Calculated properties

| formula | system | functional | remark | result |
|---|---|---|---|---|
| amorphous Ta₂O₅ with 4.7 OH/nm² | reaction [C4H9S]* + HfCl4 → Cl* + [C4H9S]HfCl3 at a full inhibitor layer of butanethiol (bound by BuSH + OH* → C4H9S* + H2O; 3.1 per nm²), surface cell area 1.27 nm², p = 10 Pa | transition-state theory on rev-vdW-DF2//r²SCAN+rVV10 | not checked against measurements; a lower path may exist; from a constrained structure, not a true saddle; in the adsorbed product the ligand only bridges to the surface; one patch of a glass that a learned potential made; the product can fall back, so it assumes a further step that takes 1 s; the products lie above the transition state; the slab has a lower form; the top may be a constrained point on the way into the layer; with estimated vibrations | log10(net TOF / s⁻¹) at 150 °C, without competing reactions -3.2; log10(net TOF / s⁻¹) at 250 °C, without competing reactions -0.9; log10(net TOF / s⁻¹) at 350 °C, without competing reactions 0.2 |
| amorphous SiO2 with 4.1 OH per nm² | reaction O-[C3H9Si]* + Ru(acac)3 → O-Ru(acac)2* + [C3H9Si]acac (Ru(acac)3 = tris(acetylacetonato)ruthenium) at a full inhibitor layer of (dimethylamino)trimethylsilane (bound by SiMe3(NMe2) + H* → SiC3H9* + C2H7N; 2.8 per nm²), 1.45 nm² cell, gas at 10 Pa | transition-state theory on HSE06-D3(BJ)//r²SCAN+rVV10 | not checked against measurements; crowded by its periodic images; from a constrained structure, not a true saddle; one patch of a glass that a learned potential made; the final products' energy is unknown; the slab has a lower form; with estimated vibrations | log10(net TOF / s⁻¹) at 150 °C, without competing reactions -48.7; log10(net TOF / s⁻¹) at 250 °C, without competing reactions -40.4; log10(net TOF / s⁻¹) at 350 °C, without competing reactions -34.7 |
| clean W(110) | reaction HfCl4 → HfCl3* + Cl* at a full inhibitor layer of iodoethane (bound by EtI → C2H4* + I* + ½ H2; 2.7 per nm²), less one molecule per cell,, surface cell area 1.48 nm², p = 10 Pa | transition-state theory on rev-vdW-DF2//r²SCAN+rVV10 | not checked against measurements; a lower path may exist; from a constrained structure, not a true saddle; the inhibitors move aside, over an unknown barrier; the reference layer relaxed to a lower form; the top may be a constrained point on the way into the layer; with estimated vibrations | log10(net TOF / s⁻¹) at 150 °C, without competing reactions -1.1; log10(net TOF / s⁻¹) at 250 °C, without competing reactions 1.6; log10(net TOF / s⁻¹) at 350 °C, without competing reactions 1.0 |
| clean Ru(0001) | reaction [C4H9S]* + MoCl5 → Cl* + [C4H9S]MoCl4 at a full inhibitor layer of butanethiol (bound by BuSH → C4H9S* + ½ H2; 5.7 per nm²), surface cell area 1.57 nm², p = 10 Pa | transition-state theory on optB88-vdW//r²SCAN+rVV10 | not checked against measurements; each molecule is taken to wait as the bound ion; from a constrained structure, not a true saddle; the adsorbed precursor is ionized, so this holds only at about one per cell; the separated products may be too high; the top may be a constrained point on the way into the layer; with estimated vibrations | log10(net TOF / s⁻¹) at 250 °C, without competing reactions -11.9; log10(net TOF / s⁻¹) at 400 °C, without competing reactions -8.8; log10(net TOF / s⁻¹) at 550 °C, without competing reactions -7.3 |
| clean TiN(100) surface | reaction BuCCH → C6H9* + H* (by C-H scission, on the surface's metal atoms; BuCCH = 1-hexyne), surface cell area 1.16 nm², p = 10 Pa | transition-state theory on r²SCAN+rVV10 | this method missed its lab check on sticking probabilities; assumes that the H is carried off | log10(net TOF / s⁻¹) at 150 °C, without competing reactions 0.1; log10(net TOF / s⁻¹) at 250 °C, without competing reactions 0.0; log10(net TOF / s⁻¹) at 350 °C, without competing reactions -0.1; log10(net TOF / s⁻¹) at 450 °C, without competing reactions -0.2 |
| amorphous Si₃N₄ film surface with NH₂ and NH site densities of 4.3 and 4.3 nm⁻², respectively | reaction Mo(cht)(CO)3 → Mo(cht)(CO)2* + CO (Mo(cht)(CO)3 = tricarbonyl(cycloheptatriene)molybdenum) at a full inhibitor layer of acetylacetone (enol) (bound by Hacac + NH2* → C5H7O2* + NH3; 3.4 per nm²), surface cell area 1.16 nm², p = 10 Pa | transition-state theory on ωB97M-V//r²SCAN+rVV10 | not checked against measurements; from a constrained structure, not a true saddle; its edge-sharing tetrahedra may be unusually reactive; one patch of a glass that a learned potential made; the final products' energy is unknown; the slab has a lower form; with estimated vibrations | log10(net TOF / s⁻¹) at 150 °C, without competing reactions -68.3; log10(net TOF / s⁻¹) at 250 °C, without competing reactions -55.6; log10(net TOF / s⁻¹) at 350 °C, without competing reactions -46.9 |
| amorphous Al₂O₃ with 7.2 OH/nm² | reaction O-[C3H9Si]* + AlMe3 → O-AlMe2* + [C3H9Si]Me (AlMe3 = trimethylaluminium) at a full inhibitor layer of (dimethylamino)trimethylsilane (bound by SiMe3(NMe2) + H* → SiC3H9* + C2H7N; 2.7 per nm²), less one molecule per cell,, surface cell area 1.11 nm², p = 10 Pa | transition-state theory on HSE06-D3(BJ)//r²SCAN+rVV10 | not checked against measurements; from a constrained structure, not a true saddle; one patch of a glass that a learned potential made; the slab has a lower form; with estimated vibrations | log10(net TOF / s⁻¹) at 150 °C, without competing reactions -11.9; log10(net TOF / s⁻¹) at 250 °C, without competing reactions -7.1; log10(net TOF / s⁻¹) at 350 °C, without competing reactions -4.2 |
| amorphous HfO₂ with 6.7 OH/nm² | reaction O-H* + HfCp2Me2 → O-Hf(C5H5)2Me* + CH4 (HfCp2Me2 = bis(cyclopentadienyl)dimethylhafnium) at a full inhibitor layer of aniline (bound by aniline + OH* → C6H6N* + H2O; 4.2 per nm²), less one molecule per cell,, surface cell area 1.19 nm², p = 10 Pa | transition-state theory on HSE06-D3(BJ)//r²SCAN+rVV10 | not checked against measurements; a surface atom is drawn up, over an unknown barrier; one patch of a glass that a learned potential made; with estimated vibrations | log10(net TOF / s⁻¹) at 150 °C, without competing reactions -18.8; log10(net TOF / s⁻¹) at 250 °C, without competing reactions -15.7; log10(net TOF / s⁻¹) at 350 °C, without competing reactions -13.6 |
| clean Mo(110) | reaction Hf(NMe2)4 → Hf(NMe2)3* + NMe2* (Hf(NMe2)4 = tetrakis(dimethylamido)hafnium) at a full inhibitor layer of butanal (bound by butanal → C4H7O* + ½ H2; 5.9 per nm²), less one molecule per cell,, surface cell area 1.54 nm², p = 10 Pa | transition-state theory on rev-vdW-DF2//r²SCAN+rVV10 | not checked against measurements; from a constrained structure, not a true saddle; the final products' energy is unknown; with estimated vibrations | log10(net TOF / s⁻¹) at 150 °C, without competing reactions -60.2; log10(net TOF / s⁻¹) at 250 °C, without competing reactions -49.9; log10(net TOF / s⁻¹) at 350 °C, without competing reactions -42.8 |
| Cl/Si(100)-(2×1) at one Cl per dimer atom | reaction Cl* + Ge2H6 → H* + GeH2(GeH3)Cl, surface cell area 1.18 nm², p = 10 Pa | transition-state theory on r²SCAN+rVV10 | this method missed its lab check on sticking probabilities | log10(net TOF / s⁻¹) at 150 °C, without competing reactions -16.4; log10(net TOF / s⁻¹) at 250 °C, without competing reactions -13.3; log10(net TOF / s⁻¹) at 350 °C, without competing reactions -11.1; log10(net TOF / s⁻¹) at 450 °C, without competing reactions -9.5 |
| clean Cu(110) | reaction BuSH → SH* + C4H9* (BuSH = butanethiol), surface cell area 1.08 nm², p = 10 Pa | transition-state theory on optB88-vdW//r²SCAN+rVV10 | r2SCAN+rVV10 missed its lab check on sticking probabilities; the product can fall back, so it assumes a further step that takes 1 s; with estimated vibrations | log10(net TOF / s⁻¹) at 150 °C, without competing reactions 0.3; log10(net TOF / s⁻¹) at 250 °C, without competing reactions 0.2; log10(net TOF / s⁻¹) at 350 °C, without competing reactions -0.6; log10(net TOF / s⁻¹) at 450 °C, without competing reactions -2.3 |
| amorphous TiO₂ with 4.1 OH/nm² | reaction butanal → C4H7O* + H* (as an enolate), surface cell area 1.46 nm², p = 10 Pa | transition-state theory on rev-vdW-DF2//r²SCAN+rVV10 | this method missed its lab check on sticking probabilities; a by-product's leaving isn't counted; one patch of a glass that a learned potential made; the product can fall back, so it assumes a further step that takes 1 s; with estimated vibrations | log10(net TOF / s⁻¹) at 150 °C, without competing reactions -10.1; log10(net TOF / s⁻¹) at 250 °C, without competing reactions -10.9; log10(net TOF / s⁻¹) at 350 °C, without competing reactions -11.4; log10(net TOF / s⁻¹) at 450 °C, without competing reactions -11.8 |